Relaxed structures from a DFT study of interstitial Al at the Si core of the basal 30° Shockley partial in SiC (P63mc)

They can include metastable forms and reference structures, such as a clean host or a free molecule. Learned potentials proposed many of the starting structures, and made any amorphous part.

The defect in the dipole's cell (AlC448Si448, charge -1), relaxed in r2SCAN:
897
Lattice="19.1785 -20.1684 -0.681 18.2296 20.1684 0.7312 0 0 12.3107" pbc="T T T"
C 24.365 -2.8 0.011
Si 11.866 0.264 0.038
C 19.031 -2.833 0.139
Si 20.792 -2.195 0.103
C 15.387 -0.33 0.071
C 17.276 -17.957 0.205
Si 20.838 -17.334 0.206
C 20.886 -5.354 0.228
Si 19.096 -4.728 0.215
Si 24.486 -4.697 0.248
Si 15.482 -2.219 0.179
C 15.555 -15.434 0.289
C 20.889 -15.443 0.256
Si 19.114 -14.81 0.266
C 19.141 -12.914 0.292
C 24.502 -12.93 0.321
Si 15.585 -12.289 0.322
Si 20.925 -12.291 0.295
C 15.592 -10.404 0.32
C 20.93 -10.4 0.303
Si 17.367 -9.773 0.298
Si 22.712 -9.765 0.329
C 12.032 -7.893 0.348
C 17.358 -7.88 0.276
C 22.701 -7.864 0.321
Si 15.579 -7.262 0.29
Si 20.914 -7.245 0.279
C 15.556 -5.376 0.26
Si 13.777 -4.756 0.302
C 13.734 -2.863 0.266
Si 10.248 -2.319 0.332
C 13.807 -12.901 0.358
C 10.258 -10.391 0.418
C 26.288 -10.411 0.401
Si 12.036 -9.776 0.368
Si 10.253 -7.287 0.41
Si 26.282 -7.235 0.436
C 10.249 -5.414 0.415
C 26.281 -5.343 0.444
Si 28.075 -9.777 0.473
C 28.074 -7.874 0.512
Si 8.48 -4.785 0.493
C 8.487 -2.907 0.534
C 31.714 -5.375 0.642
Si 29.942 -4.714 0.603
Si 8.668 0.247 0.592
C 30.091 -2.852 0.651
C 3.228 -2.846 0.677
Si 5.003 -2.222 0.656
Si 31.821 -2.204 0.754
C 5.078 -0.328 0.754
Si 3.33 0.312 0.787
Si 27.444 -2.003 0.87
C 31.915 -0.3 0.874
Si 35.432 0.319 0.86
C 3.429 2.202 0.882
Si 7.051 2.786 0.943
Si 30.169 0.356 0.959
C 8.849 2.113 0.991
C 30.22 2.26 1.025
Si 33.741 2.843 0.973
C 7.091 4.682 1.003
Si 5.304 5.336 0.972
Si 28.479 2.949 1.122
C 28.491 4.819 1.148
Si 10.697 5.295 1.127
Si 32.018 5.375 1.066
C 10.691 7.206 1.134
Si 7.112 7.857 1.052
Si 26.713 5.416 1.217
C 26.71 7.298 1.216
Si 12.475 7.846 1.214
Si 28.489 7.902 1.16
C 12.473 9.741 1.231
Si 24.928 10.399 1.219
C 24.932 12.281 1.218
C 25.004 2.248 1.271
Si 12.521 2.785 1.348
Si 23.231 2.861 1.331
C 12.496 4.681 1.258
C 17.863 4.726 1.345
C 23.183 4.753 1.295
Si 16.076 5.348 1.321
Si 21.406 5.372 1.322
C 16.053 7.243 1.284
C 21.385 7.265 1.298
Si 17.829 7.875 1.301
Si 23.156 7.896 1.271
C 17.822 9.763 1.295
C 23.151 9.777 1.258
Si 14.257 10.382 1.274
Si 19.6 10.399 1.291
C 14.272 12.278 1.301
C 19.611 12.291 1.303
Si 12.493 12.909 1.279
Si 17.836 12.913 1.318
Si 23.162 12.908 1.268
C 23.18 14.791 1.303
Si 21.417 15.43 1.345
Si 25.105 0.34 1.357
C 14.336 2.189 1.41
C 19.7 2.217 1.397
Si 17.914 2.837 1.406
C 17.867 14.802 1.356
Si 16.096 15.436 1.366
C 16.155 17.331 1.432
Si 17.937 17.962 1.439
C 18.05 -0.32 1.549
C 23.358 -0.298 1.46
Si 19.8 0.323 1.499
C 18.016 19.858 1.512
C 21.747 -2.818 1.648
Si 23.544 -2.179 1.607
Si 14.445 0.298 1.585
C 19.936 -17.96 1.732
C 16.382 -2.846 1.717
Si 18.137 -2.209 1.664
C 12.657 -0.352 1.684
Si 18.17 -17.33 1.751
C 18.218 -15.44 1.8
Si 16.447 -14.807 1.827
Si 21.793 -14.817 1.804
C 21.818 -12.919 1.832
Si 18.251 -12.291 1.835
C 18.259 -10.403 1.837
Si 20.037 -9.769 1.837
C 14.692 -7.882 1.838
C 20.026 -7.874 1.819
Si 18.244 -7.254 1.807
C 18.217 -5.366 1.765
C 23.586 -5.328 1.802
Si 16.435 -4.74 1.78
Si 21.786 -4.714 1.754
Si 12.821 -2.235 1.797
C 16.472 -12.913 1.853
Si 12.924 -12.277 1.907
Si 23.605 -12.298 1.857
C 12.927 -10.397 1.899
C 23.607 -10.404 1.875
Si 14.701 -9.773 1.861
Si 25.392 -9.773 1.934
Si 12.912 -7.267 1.875
Si 23.6 -7.231 1.862
C 12.891 -5.38 1.857
Si 11.112 -4.759 1.937
C 11.063 -2.833 1.945
Si 9.365 -9.775 1.966
C 9.363 -7.899 1.955
C 25.382 -7.873 1.957
Si 7.591 -7.277 2.017
C 7.6 -5.401 2.042
Si 27.226 -4.789 2.038
Si 28.994 -7.254 2.072
C 29.029 -5.376 2.111
Si 5.842 -4.751 2.107
Si 7.666 -2.26 2.117
Si 32.607 -4.731 2.207
C 5.88 -2.857 2.168
Si 2.357 -2.209 2.229
C 7.828 -0.368 2.196
C 27.347 -3.009 2.266
C 32.684 -2.833 2.301
Si 34.462 -2.205 2.31
C 2.428 -0.314 2.305
Si 0.675 0.318 2.332
Si 6.028 0.287 2.282
Si 27.669 0.508 2.319
Al 29.281 -2.173 2.366
C 34.545 -0.307 2.394
Si 32.781 0.324 2.436
Si 4.346 2.819 2.438
C 29.34 -0.204 2.525
C 6.128 2.173 2.451
C 32.854 2.22 2.511
C 4.396 4.711 2.495
Si 9.78 2.726 2.621
Si 31.098 2.866 2.572
C 9.791 4.643 2.63
C 31.131 4.757 2.612
Si 8.001 5.307 2.567
C 8.009 7.216 2.596
C 27.621 2.354 2.692
Si 29.371 5.414 2.679
C 29.378 7.295 2.691
Si 9.795 7.843 2.665
C 9.793 9.743 2.7
C 25.816 9.778 2.748
Si 25.864 2.91 2.785
C 25.829 4.79 2.771
Si 13.394 5.326 2.799
Si 24.058 5.395 2.819
C 13.377 7.225 2.768
C 18.722 7.254 2.845
C 24.044 7.282 2.805
Si 15.156 7.862 2.814
Si 20.495 7.883 2.836
Si 25.82 7.903 2.761
C 15.15 9.751 2.817
C 20.489 9.769 2.826
Si 11.58 10.377 2.765
Si 16.931 10.391 2.834
Si 22.265 10.402 2.803
C 11.593 12.272 2.801
C 22.273 12.29 2.809
Si 20.501 12.914 2.843
C 26.073 -0.299 2.934
C 11.605 2.134 2.891
C 22.355 2.227 2.886
Si 15.234 2.823 2.937
Si 20.576 2.846 2.92
C 15.188 4.711 2.861
C 20.526 4.736 2.872
Si 18.745 5.36 2.876
C 16.944 12.286 2.853
Si 15.166 12.909 2.851
C 15.203 14.799 2.893
C 20.526 14.8 2.879
Si 18.759 15.434 2.904
C 20.697 -0.311 3.048
Si 22.453 0.329 2.986
C 17.03 2.206 2.953
C 18.809 17.328 2.966
C 15.393 -0.334 3.113
Si 17.139 0.311 3.061
C 19.046 -2.833 3.208
C 24.459 -2.807 3.225
Si 15.479 -2.223 3.24
Si 20.818 -2.2 3.168
C 17.278 -17.956 3.284
Si 20.839 -17.334 3.281
C 20.89 -15.444 3.333
Si 19.115 -14.81 3.342
C 15.556 -5.378 3.332
C 20.892 -5.354 3.3
Si 19.101 -4.729 3.288
C 13.733 -2.868 3.32
Si 11.787 0.254 3.286
C 15.556 -15.433 3.367
C 13.808 -12.9 3.436
C 19.141 -12.915 3.369
C 24.499 -12.929 3.399
Si 15.585 -12.289 3.398
Si 20.925 -12.292 3.371
C 15.592 -10.404 3.395
C 20.931 -10.401 3.38
Si 12.037 -9.775 3.444
Si 17.367 -9.774 3.374
Si 22.713 -9.766 3.405
C 12.033 -7.892 3.425
C 17.358 -7.881 3.351
C 22.703 -7.864 3.396
Si 15.579 -7.263 3.366
Si 20.916 -7.245 3.354
Si 13.778 -4.759 3.373
Si 24.489 -4.71 3.354
Si 26.263 -2.166 3.404
C 10.257 -10.388 3.496
C 26.288 -10.415 3.483
Si 10.253 -7.288 3.478
Si 26.279 -7.255 3.523
C 10.247 -5.417 3.485
C 26.269 -5.38 3.527
Si 28.075 -9.781 3.552
C 28.073 -7.879 3.589
Si 8.477 -4.792 3.581
C 8.474 -2.918 3.645
Si 10.226 -2.317 3.592
C 31.706 -5.374 3.721
Si 29.934 -4.713 3.708
C 3.229 -2.845 3.748
Si 5.005 -2.222 3.725
C 5.088 -0.327 3.798
Si 3.335 0.311 3.844
Si 8.593 0.262 3.841
C 30.092 -2.87 3.941
Si 31.814 -2.199 3.877
Si 35.436 0.32 3.941
C 31.895 -0.293 3.98
Si 30.137 0.384 4.044
C 3.432 2.201 3.957
Si 7.037 2.802 4.029
Si 5.3 5.34 4.05
C 8.813 2.137 4.088
C 30.224 2.269 4.132
Si 33.744 2.845 4.052
C 7.083 4.692 4.083
Si 32.02 5.377 4.146
Si 7.112 7.855 4.131
C 10.215 -0.508 4.155
Si 28.478 2.925 4.209
C 28.489 4.807 4.23
Si 10.699 5.295 4.202
C 10.692 7.206 4.212
Si 28.489 7.906 4.237
C 24.997 2.256 4.343
C 12.502 4.685 4.33
Si 26.716 5.418 4.291
C 26.711 7.299 4.292
Si 12.475 7.847 4.294
Si 23.155 7.897 4.346
C 12.472 9.742 4.313
C 23.152 9.778 4.335
Si 24.929 10.4 4.295
C 24.932 12.282 4.294
Si 23.163 12.909 4.343
Si 25.119 0.359 4.431
Si 12.535 2.795 4.42
Si 23.224 2.863 4.403
C 17.86 4.725 4.422
C 23.181 4.754 4.371
Si 16.073 5.347 4.399
Si 21.404 5.373 4.398
C 16.052 7.242 4.363
C 21.384 7.265 4.375
Si 17.828 7.874 4.379
C 17.822 9.762 4.373
Si 14.256 10.383 4.352
Si 19.6 10.398 4.369
C 14.269 12.279 4.38
C 19.611 12.29 4.381
Si 12.489 12.91 4.355
Si 17.836 12.913 4.397
C 17.868 14.801 4.436
C 23.18 14.792 4.376
Si 16.098 15.436 4.447
Si 21.417 15.431 4.42
C 23.356 -0.292 4.529
C 14.352 2.19 4.481
C 19.694 2.217 4.471
Si 17.908 2.836 4.481
C 16.161 17.331 4.52
Si 17.94 17.962 4.52
C 18.026 -0.32 4.621
Si 14.529 0.297 4.645
Si 19.782 0.321 4.567
C 18.018 19.859 4.594
C 21.717 -2.822 4.731
Si 18.123 -2.21 4.728
Si 23.494 -2.18 4.704
C 12.841 -0.368 4.739
C 19.941 -17.96 4.81
Si 18.173 -17.33 4.829
C 18.212 -5.367 4.837
Si 21.777 -4.72 4.833
C 16.366 -2.844 4.787
C 18.219 -15.439 4.878
Si 16.448 -14.805 4.906
Si 21.79 -14.813 4.882
C 16.471 -12.911 4.931
C 21.816 -12.917 4.91
Si 18.251 -12.291 4.912
Si 23.605 -12.299 4.935
C 18.258 -10.403 4.914
Si 14.707 -9.778 4.938
Si 20.036 -9.771 4.913
C 14.703 -7.894 4.915
C 20.024 -7.875 4.893
Si 18.241 -7.255 4.882
Si 23.594 -7.238 4.945
C 12.924 -5.419 4.934
C 23.573 -5.344 4.889
Si 16.428 -4.739 4.854
Si 12.866 -2.262 4.87
Si 12.926 -12.273 4.984
C 12.929 -10.394 4.977
C 23.606 -10.405 4.954
Si 9.367 -9.77 5.044
Si 25.391 -9.773 5.018
C 9.367 -7.89 5.033
C 25.379 -7.874 5.044
Si 12.929 -7.287 4.952
Si 11.152 -4.839 5.011
C 11.162 -3.01 5.013
C 27.209 -2.747 5.035
Si 7.59 -7.278 5.096
Si 28.967 -7.235 5.149
C 7.593 -5.406 5.123
Si 27.192 -4.674 5.054
C 28.977 -5.34 5.189
Si 5.833 -4.757 5.185
C 5.848 -2.87 5.247
Si 7.604 -2.252 5.199
Si 32.602 -4.724 5.283
Si 2.366 -2.209 5.307
Si 29.06 -2.159 5.32
C 7.616 -0.358 5.297
C 32.698 -2.832 5.392
Si 34.469 -2.202 5.395
C 2.449 -0.314 5.381
Si 0.686 0.317 5.41
Si 5.931 0.303 5.374
C 29.186 -0.258 5.548
C 34.549 -0.304 5.473
Si 32.79 0.331 5.507
C 6.104 2.187 5.531
Si 4.336 2.831 5.518
C 32.858 2.225 5.593
C 4.389 4.719 5.573
Si 8.003 5.308 5.644
Si 9.799 2.739 5.688
Si 31.104 2.876 5.654
C 9.797 4.65 5.708
C 31.134 4.764 5.694
Si 29.375 5.423 5.75
C 8.009 7.217 5.676
Si 9.795 7.845 5.745
C 27.59 2.379 5.759
C 25.823 4.809 5.845
C 13.375 7.224 5.848
C 29.379 7.301 5.766
Si 25.82 7.907 5.836
C 9.79 9.746 5.78
C 25.817 9.782 5.825
Si 11.573 10.387 5.842
C 10.243 -0.517 5.895
Si 25.835 2.941 5.85
C 15.186 4.711 5.941
C 20.522 4.74 5.948
Si 13.392 5.324 5.881
Si 24.051 5.406 5.895
C 18.72 7.256 5.922
C 24.042 7.29 5.882
Si 15.154 7.863 5.893
Si 20.493 7.886 5.913
C 15.148 9.754 5.896
C 20.489 9.771 5.903
Si 16.93 10.392 5.912
Si 22.265 10.404 5.88
C 11.576 12.291 5.878
C 16.942 12.287 5.932
C 22.274 12.292 5.887
Si 15.162 12.912 5.928
Si 20.502 12.915 5.92
C 25.937 -0.268 5.999
Si 22.425 0.342 6.044
C 11.637 2.152 5.951
C 17.027 2.206 6.034
C 22.342 2.237 5.958
Si 15.23 2.822 6.017
Si 20.567 2.851 5.993
Si 18.742 5.362 5.952
C 15.198 14.801 5.972
C 20.529 14.801 5.957
Si 18.762 15.435 5.983
C 18.817 17.33 6.046
C 20.676 -0.309 6.112
Si 27.595 0.556 6.119
Si 20.765 -2.199 6.228
C 15.384 -0.331 6.222
Si 11.866 0.264 6.193
Si 17.133 0.311 6.157
C 19.011 -2.836 6.274
C 24.401 -2.799 6.295
Si 15.478 -2.22 6.328
C 17.28 -17.954 6.362
Si 20.839 -17.333 6.362
C 15.557 -15.43 6.446
C 20.89 -15.443 6.412
Si 19.115 -14.81 6.421
C 19.141 -12.914 6.448
Si 20.924 -12.292 6.45
C 17.358 -7.88 6.43
Si 15.579 -7.262 6.444
Si 20.911 -7.25 6.43
C 15.555 -5.377 6.412
C 20.879 -5.361 6.373
Si 19.09 -4.731 6.362
Si 24.463 -4.7 6.43
C 13.732 -2.864 6.418
Si 26.182 -2.118 6.403
C 13.808 -12.897 6.515
C 24.502 -12.93 6.477
Si 15.586 -12.287 6.478
C 15.592 -10.402 6.475
C 20.929 -10.402 6.458
Si 12.037 -9.774 6.524
Si 17.368 -9.773 6.453
Si 22.71 -9.769 6.483
C 12.033 -7.891 6.504
C 22.695 -7.872 6.474
Si 13.777 -4.757 6.455
Si 10.248 -2.319 6.487
C 10.258 -10.388 6.574
C 26.288 -10.411 6.563
Si 28.071 -9.771 6.629
Si 10.254 -7.286 6.566
Si 26.281 -7.21 6.589
C 10.249 -5.414 6.571
C 26.272 -5.298 6.581
Si 8.48 -4.785 6.648
C 28.064 -7.861 6.669
C 8.487 -2.907 6.69
Si 8.668 0.247 6.748
C 31.677 -5.348 6.794
Si 29.891 -4.69 6.759
C 3.231 -2.845 6.833
Si 5.005 -2.222 6.812
C 29.928 -2.794 6.876
Si 31.762 -2.193 6.91
C 5.079 -0.328 6.91
Si 3.332 0.312 6.943
C 31.887 -0.294 7.03
Si 35.437 0.322 7.017
C 3.43 2.202 7.038
Si 30.141 0.345 7.097
C 8.849 2.113 7.146
Si 7.051 2.786 7.099
Si 33.747 2.847 7.13
Si 5.304 5.336 7.127
C 30.204 2.249 7.189
C 7.091 4.682 7.159
Si 32.022 5.382 7.224
Si 7.113 7.857 7.21
Si 28.477 2.975 7.282
C 28.491 4.834 7.302
Si 10.698 5.295 7.283
C 10.691 7.208 7.292
Si 28.49 7.907 7.315
C 24.968 2.303 7.405
C 12.496 4.681 7.414
C 23.17 4.771 7.448
Si 26.712 5.431 7.367
C 16.052 7.244 7.44
C 26.71 7.307 7.368
Si 12.474 7.851 7.371
Si 23.153 7.901 7.424
C 12.468 9.75 7.389
C 23.151 9.78 7.413
Si 14.251 10.389 7.429
Si 19.6 10.4 7.446
Si 24.929 10.4 7.374
C 24.932 12.281 7.373
Si 12.474 12.926 7.432
Si 23.163 12.908 7.423
Si 25.009 0.42 7.483
C 19.693 2.22 7.549
Si 12.522 2.784 7.504
Si 23.2 2.889 7.477
C 17.86 4.727 7.499
Si 16.074 5.349 7.476
Si 21.396 5.382 7.476
C 21.38 7.272 7.453
Si 17.828 7.876 7.456
C 17.822 9.764 7.451
C 14.258 12.289 7.457
C 19.611 12.292 7.458
Si 17.836 12.914 7.474
C 17.868 14.802 7.513
C 23.181 14.791 7.458
Si 16.097 15.437 7.523
Si 21.418 15.43 7.5
C 23.288 -0.283 7.6
Si 19.782 0.324 7.644
C 14.337 2.188 7.566
Si 17.909 2.839 7.559
C 16.168 17.331 7.597
Si 17.945 17.963 7.598
Si 23.378 -2.182 7.727
C 18.038 -0.321 7.698
Si 14.446 0.297 7.74
C 18.02 19.86 7.67
C 21.634 -2.825 7.778
Si 18.12 -2.211 7.807
C 12.658 -0.352 7.84
C 19.938 -17.959 7.888
Si 18.172 -17.328 7.907
C 18.213 -5.367 7.916
Si 16.431 -4.74 7.932
Si 21.756 -4.721 7.903
C 16.371 -2.848 7.866
C 18.219 -15.438 7.956
Si 16.449 -14.805 7.983
Si 21.794 -14.816 7.96
C 16.472 -12.911 8.009
C 21.819 -12.917 7.988
Si 18.251 -12.291 7.99
Si 23.607 -12.294 8.013
C 18.258 -10.403 7.992
C 23.609 -10.398 8.031
Si 14.702 -9.771 8.016
Si 20.036 -9.771 7.992
C 14.693 -7.88 7.993
C 20.023 -7.876 7.972
Si 12.912 -7.267 8.03
Si 18.242 -7.255 7.961
Si 23.587 -7.239 8.017
C 12.891 -5.38 8.013
C 23.558 -5.353 7.956
Si 12.823 -2.235 7.952
Si 12.925 -12.273 8.063
C 12.928 -10.395 8.055
Si 9.366 -9.774 8.122
Si 25.394 -9.757 8.092
C 9.364 -7.898 8.11
C 25.384 -7.841 8.115
Si 11.112 -4.759 8.092
Si 27.17 -4.628 8.145
C 11.064 -2.833 8.1
C 27.148 -2.688 8.099
Si 7.592 -7.277 8.172
Si 28.96 -7.216 8.226
C 7.601 -5.401 8.198
C 28.964 -5.309 8.263
Si 5.843 -4.751 8.262
C 5.881 -2.857 8.324
Si 7.667 -2.26 8.273
Si 32.593 -4.722 8.354
C 32.661 -2.827 8.431
Si 2.361 -2.209 8.385
Si 29.027 -2.141 8.404
C 7.829 -0.368 8.351
Si 6.029 0.287 8.438
Si 34.454 -2.201 8.454
C 2.43 -0.314 8.46
C 34.538 -0.304 8.543
Si 0.678 0.319 8.488
Si 27.605 0.565 8.468
C 29.251 -0.272 8.649
Si 32.777 0.331 8.583
C 6.128 2.173 8.606
Si 4.346 2.819 8.594
C 32.852 2.224 8.663
Si 31.096 2.869 8.723
C 4.396 4.712 8.651
Si 8.001 5.308 8.723
C 27.601 2.383 8.836
Si 9.78 2.726 8.776
C 9.791 4.643 8.786
C 31.13 4.759 8.765
Si 29.371 5.42 8.837
C 8.009 7.218 8.753
C 29.378 7.299 8.847
Si 9.794 7.849 8.821
Si 25.836 2.951 8.923
C 25.824 4.817 8.918
C 13.377 7.227 8.922
Si 25.819 7.906 8.917
C 9.788 9.753 8.856
C 25.817 9.78 8.904
Si 11.57 10.394 8.92
C 25.935 -0.124 9.002
C 11.605 2.134 9.047
C 22.336 2.247 9.038
C 15.188 4.712 9.016
C 20.518 4.744 9.027
Si 13.394 5.327 8.955
Si 18.739 5.364 9.031
Si 24.049 5.41 8.972
C 18.719 7.257 9
C 24.041 7.292 8.96
Si 15.155 7.865 8.969
Si 20.491 7.889 8.992
C 15.148 9.757 8.971
C 20.488 9.773 8.981
Si 16.929 10.394 8.989
Si 22.265 10.403 8.959
C 11.569 12.302 8.956
C 16.94 12.289 9.008
C 22.273 12.291 8.965
Si 15.159 12.915 9.004
Si 20.502 12.914 8.998
C 15.191 14.806 9.044
C 20.528 14.8 9.034
Si 22.403 0.351 9.129
C 17.031 2.206 9.11
Si 15.235 2.823 9.093
Si 20.562 2.855 9.074
Si 18.762 15.435 9.059
C 18.817 17.328 9.123
C 20.663 -0.307 9.199
Si 17.139 0.311 9.219
C 24.213 -2.813 9.251
Si 20.749 -2.197 9.309
Si 25.886 -1.967 9.266
C 15.395 -0.335 9.27
C 17.277 -17.955 9.437
Si 20.84 -17.333 9.437
Si 19.087 -4.73 9.443
C 19.002 -2.836 9.36
Si 15.48 -2.223 9.397
Si 11.788 0.254 9.442
C 15.556 -15.432 9.521
C 20.891 -15.443 9.489
Si 19.115 -14.81 9.499
C 19.141 -12.914 9.525
Si 20.925 -12.292 9.527
C 20.929 -10.401 9.536
Si 17.368 -9.773 9.53
C 17.358 -7.88 9.507
Si 15.58 -7.262 9.522
Si 20.91 -7.248 9.509
C 15.557 -5.376 9.489
C 20.877 -5.358 9.455
Si 13.778 -4.759 9.53
Si 24.437 -4.688 9.489
C 13.734 -2.868 9.477
C 13.808 -12.899 9.591
C 24.5 -12.925 9.554
Si 15.585 -12.288 9.554
C 15.592 -10.403 9.55
C 26.288 -10.407 9.636
Si 12.037 -9.774 9.6
Si 22.71 -9.767 9.561
C 12.033 -7.892 9.581
C 22.696 -7.869 9.552
Si 10.254 -7.287 9.634
C 10.248 -5.416 9.641
C 10.257 -10.388 9.652
Si 28.07 -9.766 9.705
C 28.064 -7.853 9.746
Si 26.281 -7.187 9.672
C 26.273 -5.248 9.68
Si 8.477 -4.792 9.737
Si 10.227 -2.317 9.748
Si 29.905 -4.704 9.835
C 8.475 -2.918 9.801
C 31.687 -5.355 9.87
C 3.231 -2.845 9.905
C 29.972 -2.81 9.9
Si 5.006 -2.222 9.881
Si 31.782 -2.188 9.973
C 5.088 -0.327 9.953
Si 3.335 0.312 10
Si 8.593 0.262 9.997
C 31.881 -0.29 10.109
Si 35.434 0.321 10.092
C 3.432 2.201 10.113
Si 30.124 0.372 10.178
C 8.813 2.137 10.243
Si 7.037 2.802 10.184
Si 33.743 2.846 10.205
C 7.083 4.693 10.238
Si 5.301 5.342 10.206
C 10.216 -0.508 10.31
C 30.211 2.258 10.259
Si 32.02 5.378 10.299
Si 7.112 7.859 10.285
Si 28.467 2.921 10.37
C 28.486 4.805 10.383
Si 10.699 5.296 10.357
C 10.692 7.208 10.366
C 26.71 7.299 10.448
Si 12.475 7.85 10.446
Si 28.488 7.906 10.394
C 24.933 12.282 10.45
Si 25.038 0.491 10.526
C 24.964 2.345 10.478
C 12.502 4.686 10.485
C 23.167 4.779 10.526
Si 26.713 5.418 10.45
C 16.052 7.243 10.517
C 21.379 7.274 10.53
Si 17.828 7.876 10.534
Si 23.153 7.9 10.504
C 12.469 9.748 10.463
C 17.822 9.764 10.528
C 23.151 9.779 10.491
Si 14.253 10.388 10.506
Si 19.6 10.399 10.524
Si 24.929 10.4 10.452
C 14.262 12.287 10.533
C 19.611 12.292 10.536
Si 12.48 12.921 10.511
Si 23.163 12.909 10.499
C 23.181 14.792 10.531
C 14.354 2.19 10.638
C 19.695 2.219 10.632
Si 12.535 2.795 10.575
Si 17.909 2.836 10.64
Si 23.199 2.9 10.556
C 17.86 4.726 10.579
Si 16.073 5.347 10.555
Si 21.395 5.385 10.554
Si 17.835 12.914 10.551
C 17.866 14.802 10.588
Si 16.095 15.437 10.597
Si 21.418 15.431 10.575
C 23.316 -0.273 10.659
Si 19.782 0.323 10.734
C 16.16 17.332 10.66
Si 17.94 17.963 10.67
C 18.017 19.859 10.746
Si 23.357 -2.176 10.787
C 18.028 -0.319 10.786
Si 14.532 0.297 10.803
C 21.632 -2.825 10.868
Si 18.124 -2.208 10.897
C 12.843 -0.368 10.896
C 19.939 -17.96 10.964
Si 18.171 -17.331 10.984
C 18.218 -15.44 11.033
Si 21.79 -14.812 11.038
Si 18.241 -7.253 11.041
C 18.213 -5.364 10.999
C 23.561 -5.342 11.034
Si 16.428 -4.738 11.014
Si 21.759 -4.721 10.986
C 16.368 -2.843 10.951
Si 12.868 -2.262 11.027
Si 16.447 -14.807 11.061
C 16.471 -12.912 11.086
C 21.817 -12.915 11.066
Si 12.924 -12.276 11.139
Si 18.251 -12.291 11.068
Si 23.606 -12.295 11.091
C 12.928 -10.396 11.133
C 18.258 -10.402 11.07
C 23.608 -10.399 11.109
Si 14.706 -9.778 11.094
Si 20.036 -9.769 11.07
C 14.703 -7.894 11.071
C 20.024 -7.873 11.052
Si 12.929 -7.287 11.108
Si 23.589 -7.234 11.093
C 12.925 -5.419 11.091
Si 9.367 -9.771 11.2
Si 25.393 -9.762 11.164
C 9.366 -7.891 11.189
C 25.382 -7.852 11.184
Si 11.153 -4.838 11.167
C 11.164 -3.009 11.17
Si 7.591 -7.279 11.251
Si 28.983 -7.243 11.306
C 7.593 -5.406 11.278
C 29.017 -5.362 11.343
Si 5.833 -4.757 11.341
Si 27.25 -4.694 11.292
Si 32.603 -4.726 11.433
C 5.848 -2.87 11.403
Si 7.604 -2.252 11.355
C 32.685 -2.83 11.498
Si 2.364 -2.209 11.461
Si 34.462 -2.203 11.526
Si 29.207 -2.148 11.485
Si 25.846 -1.958 11.525
C 7.617 -0.358 11.452
C 2.447 -0.314 11.536
Si 5.931 0.303 11.529
C 27.476 -2.867 11.564
C 34.546 -0.306 11.617
Si 0.683 0.317 11.564
C 29.245 -0.25 11.688
Si 32.786 0.328 11.655
C 6.103 2.187 11.686
C 32.855 2.222 11.738
Si 4.336 2.831 11.673
C 4.39 4.719 11.728
Si 9.799 2.739 11.843
Si 31.099 2.869 11.797
C 31.131 4.759 11.841
Si 8.003 5.309 11.799
C 8.009 7.218 11.829
C 27.597 2.344 11.906
C 9.797 4.65 11.862
Si 29.37 5.416 11.906
C 29.378 7.296 11.921
Si 9.795 7.847 11.897
C 9.791 9.75 11.93
C 10.244 -0.517 12.05
C 25.894 -0.156 12.022
Si 25.849 2.922 12.012
C 25.824 4.799 12.006
Si 13.392 5.323 12.035
C 13.376 7.224 12
C 24.043 7.287 12.038
Si 15.155 7.862 12.046
Si 25.82 7.904 11.995
C 15.149 9.753 12.048
C 25.818 9.78 11.982
Si 11.578 10.384 11.997
Si 22.265 10.403 12.037
C 11.586 12.283 12.034
C 22.274 12.292 12.042
C 11.636 2.152 12.106
C 22.355 2.238 12.121
C 15.187 4.711 12.097
C 20.524 4.739 12.105
Si 18.744 5.361 12.109
Si 24.054 5.402 12.053
C 18.721 7.255 12.077
Si 20.493 7.887 12.071
C 20.489 9.772 12.06
Si 16.93 10.392 12.067
C 16.943 12.287 12.085
Si 15.164 12.911 12.082
Si 20.502 12.915 12.075
C 15.199 14.801 12.121
C 20.528 14.801 12.111
Si 18.76 15.435 12.136
Si 22.45 0.341 12.215
C 17.029 2.206 12.193
Si 15.232 2.822 12.174
Si 20.574 2.85 12.155
C 18.813 17.33 12.198
C 20.696 -0.307 12.283
Si 17.137 0.312 12.319
Si 27.617 0.484 12.307
